Crystal  Symmetry  Method  Result
Mo1 Rh3 V1  C2/c, #15  r²SCAN  nearest-neighbour V–Rh distance 2.61 Å; nearest-neighbour Mo–Rh distance 2.64 Å; nearest-neighbour Rh–Rh distance 2.70 Å
Cu1 Ti1 Zn1  P-62m, #189  r²SCAN  bandwidth of hyperbolic dispersion 0.00 eV; mean interband ε″ (800–2500 nm) 41
Fe6 Ge6 Yb1  P6/mmm, #191  r²SCAN  orbital-resolved DOS at EF for Yb 5d (eV⁻¹ per Yb atom) 0.20; orbital-resolved DOS at EF for Yb 4f (eV⁻¹ per Yb atom) 0.38; orbital-resolved DOS at EF for Fe 3d (eV⁻¹ per Fe atom) 0.32; orbital-resolved DOS at EF for Ge 4s (eV⁻¹ per Ge atom) 0.018; orbital-resolved DOS at EF for Ge 4p (eV⁻¹ per Ge atom) 0.091
O1 Ti3 Zn1  Cmcm, #63  r²SCAN  ε2 at 0.5 eV excluding the intraband (Drude) term 31; ε2 at 0.75 eV excluding the intraband (Drude) term 31; ε2 at 1 eV excluding the intraband (Drude) term 29; ε2 at 1.25 eV excluding the intraband (Drude) term 26; ε2 at 1.5 eV excluding the intraband (Drude) term 26; ε2 at 2 eV excluding the intraband (Drude) term 22
Sc2PdIn8  P4/mmm  r²SCAN  calculated energy band gap 0.00 eV
Mn1 Rh2 Sr2  Immm, #71  r²SCAN  maximum sphere-projected spin moment 3.95 Bohr magnetons
C11H12O5  P1, #1  r2SCAN+rVV10  occupation n_2p per C atom 2.6; occupied C 2p band center relative to the valence band maximum -5.20 eV; occupation n_1s per H atom 0.6; occupied H 1s band center relative to the valence band maximum -5.85 eV; occupation n_2p per O atom 4.5; occupied O 2p band center relative to the valence band maximum -4.80 eV
Ba1 Ca1 Cu1 F6  Imma, #74  r2SCAN shifted to the HSE06 gap  RI at 589 nm (along a) 1.50; refractive index at 589 nm for light polarized along b 1.45; index of refraction along c at a wavelength of 589 nm 1.50
Fe4 Ga1 O12 Y3  I-42d, #122  r2SCAN+U  hole effective mass mh* in the (001) plane 4.2 mₑ; hole effective mass along c 3.9 mₑ
Bi1 Na2 Ni2 O6  C2/m, #12  HSE  maximum magnitude of the atomic-sphere moment μ(Ni) 1.44 Bohr magnetons
Cr3 Mg1 O24 S3 Se3  P1, #1  r2SCAN+U  incompressibility 55 GPa
cubic double perovskite Sr2ZnWO6  -  r2SCAN shifted to the HSE06 gap  direct absorption edge (α = 10 μm⁻¹) 4.69 eV; 589 nm absorption coefficient due to k-conserving transitions 0.00 per μm; η_max of an ideal 0.5 μm thick solar cell (direct transitions only) 0.0 %
NaTl2VCl6  C2/m  r2SCAN+U+rVV10  V-site μ_spin magnitude (incl. SOC) 1.74 Bohr magnetons
CaLa2PdIn3Ge2  Amm2  r²SCAN  EFG tensor eigenvalue Vzz for Ca 0.75 ×10²¹ V/m²; quadrupole asymmetry parameter for calcium 0.51; Ca NQCC (absolute value) 0.740 MHz; Ca NQR frequency ν_NQR (highest line) 0.154 MHz; EFG tensor eigenvalue Vzz for La -3.17 ×10²¹ V/m²; quadrupole asymmetry parameter for lanthanum 0.71
HfNb2Ge  Cmcm  r²SCAN  occupation n_4p per Ge atom 3.0; centre of gravity of the occupied Ge 4p states with respect to the Fermi energy -3.23 eV
NiRu2  Cmcm  r²SCAN  mean atomic volume 12.5 Å^3/atom
Li1 O1 Sc1 Se1  I-4m2, #119  r2SCAN shifted to the HSE06 gap  RI (long-wavelength limit) 2.28; high-frequency dielectric constant 5.18; n at 589 nm 2.39; birefringence in the long-wavelength limit 0.024; double refraction for 589 nm light 0.038; direct absorption edge (α = 1 μm⁻¹) 3.31 eV
BaSrSi  Pnma  r²SCAN  average Ba Bader charge 1.05 e; average Sr Bader charge 1.28 e; average Si Bader charge -2.33 e
Ag2 F6 Ga1 Na1  P21/c, #14  r²SCAN  EFG tensor eigenvalue Vzz for Na 0.20 ×10²¹ V/m²; quadrupole asymmetry parameter for sodium 0.89; Na NQCC (absolute value) 0.506 MHz; Na NQR frequency ν_NQR (highest line) 0.285 MHz; EFG tensor eigenvalue Vzz for Ag -2.81 ×10²¹ V/m²; quadrupole asymmetry parameter for silver 0.17
Ir1 Ni1 Yb1  Imma, #74  r²SCAN  EFG tensor eigenvalue Vzz for Ni -1.40 ×10²¹ V/m²; quadrupole asymmetry parameter for nickel 0.49; Ni NQCC (absolute value) 5.49 MHz; Ni NQR frequency ν_NQR (highest line) 2.85 MHz
Li3 Mn1 O6 Sb1  C2, #5  r2SCAN+U  nearest-neighbour Mn–O distance 1.89 Å; nearest-neighbour Sb–O distance 1.98 Å; nearest-neighbour Li–O distance 2.00 Å
Se4 Sn3  C2/m, #12  r2SCAN+rVV10  real part ε1 of the complex permittivity for 633 nm light 10; imaginary permittivity ε″ at 633 nm 6.5
Hf1 O6 Sc1 Sr2  C2/m, #12  r²SCAN  O-site μ_spin magnitude (incl. SOC) 0.17 Bohr magnetons; total ms (with SOC) 1.00 μB per formula unit
As1 Mo1 Na1 O6  Pca21, #29  r²SCAN  electron effective mass m* 3.70 mₑ